DFT results

When polar o-phase (Pca21) HfO2(001) with NiSi2(110) top and bottom contacts shorted together (8 cation planes thick, fluorite-type NiSi2 strained to fit the film, abrupt single-domain model, polarization counted from cubic fluorite, polarized from bottom to top, with one O moved from the film's outermost layer into the electrode at the bottom interface, one per 79 Å², neutral cell, planes counted from the interface that the polarization points away from) is calculated with r2SCAN+rVV10 (remark: not checked against measurements), the band shift due to the defect at cation plane 7, relative to E_F is 0.01 eV and the band shift due to the defect at cation plane 8, relative to E_F is -0.01 eV.